First-principles data

Crystal  Symmetry  Functional  Unscreened plasma frequency [eV]  √⟨v_F²⟩ [×10⁵ m/s]  Figure of merit ρ0λ [×10⁻¹⁶ Ω m²]  min. plasma freq. [eV]  Largest principal plasma frequency [eV]  Resistivity × MFP along the best axis [×10⁻¹⁶ Ω m²]
IrSr₂N  No. 123  r2SCAN+rVV10  4.22  5.91  17.4  1.87  6.82  6.98